Calculated properties

Formula	Symmetry	System	Theory	Remark	Result	lab value
tetragonal Ba122 (100) surface	-	7.8 Å thick layer	RPBE	doubtful	density of electronic states g(E) within roughly 0.2 eV on either side of the Fermi level 1.021 states/eV per atom	-
AgNiCuAl	P4mm	(110) surface, 6.2 Å film	PBEsol	-	computed bandgap 0.00 eV	-
Fe2P-type Pd2Ge (10-10) surface	-	11.5 Å thick layer	LDA	-	computed bandgap 0.00 eV	-
orthorhombic ordered Na0.5Li0.5C	Imm2	-	HSE06@PBE	-	computed bandgap 4.71 eV	-
tetragonal zirconium tantalum carbide Zr4TaC5	I4/mmm	-	PBEsol	-	density of electronic states g(E) within roughly 0.2 eV on either side of the Fermi level 0.203 states/eV per atom; shear modulus (VRH average) 188.2 GPa; Young's modulus (Voigt–Reuss–Hill average) 453.9 GPa; stiffness matrix element C11 497.8 GPa; stiffness matrix element C12 161.0 GPa; stiffness matrix element C13 111.2 GPa	-
tetragonal Si2GeC	P-4m2	-	PET-OMAD-S (machine-learned potential)	-	atomic volume 15.0 Å³ per atom	-
tetragonal cobalt nickel silicide CoNiSi4	P4/mmm	-	PBEsol	-	lattice parameter along the a axis 3.768 Å; c 5.341 Å	-
α-quartz SiO2	P3221	(0001) surface, 5.5 Å film	PBE+D3(BJ)	doubtful: it includes the strain energy of another functional's geometry	γ_surf 2.35 J/m^2	SiO2 (quartz, P3121): mean surface energy 0.78 J/m² (powder)
cubic barium fluoride	-	-	PBEsol	-	lattice parameter along the a axis 6.131 Å; ρ 5.054 g/cm³; mean nearest-neighbor separation 2.655 Å; mean Ba–neighbor distance (8 nearest neighbors) 2.655 Å	a = 6.184 Å (single crystal), density 4.89 g/cm³ (fluorite, single crystal)
Zr3CN2	P-3m1	-	PET-MAD-S 1.6 (machine-learned potential)	-	compression modulus 215 GPa	-
trigonal Y2CH2 (11-20) surface	P-3m1	3.6 Å thick layer	revPBE	doubtful: it includes the strain energy of another functional's geometry	γ_surf 1.17 J/m^2	-
ScGeSbTe4	R3m	sheet, 1 layer	LDA+SOC	doubtful	EA 4.80 eV	-
Ca2Ir2SO5	Cm	-	PBE	-	mean O–neighbor distance (2 nearest neighbors) 2.089 Å; mean S–neighbor distance (2 nearest neighbors) 2.232 Å	-
monoclinic AgPS3	C2/m	-	PET-OMat-S (machine-learned potential)	-	enthalpy of formation -0.18 eV/atom	-
TaRuN	P4/nmm	-	LAK	-	density of electronic states g(E) within roughly 0.4 eV on either side of the Fermi level 0.509 states/eV per atom	-
trigonal Al6AsP2Sb3	P31m	-	SevenNet-0+D3(BJ) (machine-learned potential)	-	enthalpy of formation -0.26 eV/atom	-
YPbPS	P4/mmm	-	PBEsol	-	enthalpy of formation -1.08 eV/atom	-
cubic lead niobium oxide PbNbO3	Pm-3m	-	PBEsol	-	compression modulus 196 GPa	-
In3GaSb4	P-43m	-	PBEsol	-	lattice parameter along the a axis 6.420 Å	-
tetragonal WMoGe2Si2	P4mm	-	TPSS	-	enthalpy of formation -0.28 eV/atom	-
tellurium	-	thin film exposing the (10-11) face, ca. 15 Å thick, outermost tellurium exchanged for selenium	PBEsol	-	vacuum work function 5.61 eV	-
monoclinic GST (010) surface	Cm	12.0 Å thick layer	PBEsol	-	mean nearest-neighbor separation 2.790 Å; slab thickness d between the centres of the outermost atoms 9.786 Å; minimum nearest-neighbour distance 2.727 Å	-
rhombohedral NaHFCl (11-20) surface	R3m	6.1 Å thick layer	PET-MAD-S 1.6+D3(BJ) (machine-learned potential)	-	γ_surf 0.22 J/m^2	-
orthorhombic tantalum tungsten molybdenum sulfide Ta2WMoS8	Pmm2	neutral Ta self-interstitial, 24-atom supercell, elemental reference states	MACE-MPA-0 (machine-learned potential)	doubtful: it includes the strain energy of another functional's geometry	formation energy E_f 0.36 eV	-
Au	Fm-3m	-	PBEsol	-	density of electronic states g(E) within roughly 0.2 eV on either side of the Fermi level 0.284 states/eV per atom; mean magnitude of the group velocity on the Fermi surface 13.34 10⁵ m/s	-
trigonal cesium rhodium copper carbide Cs4RhCuC4 (11-20) surface	P-3m1	5.6 Å thick layer	PBEsol	-	mean nearest-neighbor separation 2.125 Å; slab thickness d between the centres of the outermost atoms 3.726 Å; minimum nearest-neighbour distance 1.277 Å	-
orthorhombic tantalum niobium nitride TaNb2N3	Amm2	-	r2SCAN	-	atomic volume 10.8 Å³ per atom	-
tetragonal diiron boride	I4/mcm	-	r2SCAN	-	lattice parameter along the a axis 5.091 Å; c 4.236 Å	a = 5.109, c = 4.249 Å
2H-chromium diselenide	-	neutral vacancy on the Cr sublattice, 24-atom supercell at +1% (0001) epitaxial strain	rev-vdW-DF2	doubtful: the moment doesn't fit the electron count, so bands are partly filled on this k-mesh	M_tot per cell 2.932 μB; largest single-site spin moment (m_max) 1.049 μB	-
NaCl-type scandium monocarbide	-	neutral H in an interstitial position, simulation box of 54 atoms	r2SCAN	-	density of electronic states g(E) within roughly 0.4 eV on either side of the Fermi level 0.661 states/eV per atom	-
Sr2H3NSe6	P-62m	-	PET-MAD-S 1.6+D3(BJ) (machine-learned potential)	-	atomic volume 21.3 Å³ per atom	-
monoclinic intermetallic CoNi4Cu	Cm	-	PBEsol	-	computed bandgap 0.00 eV	-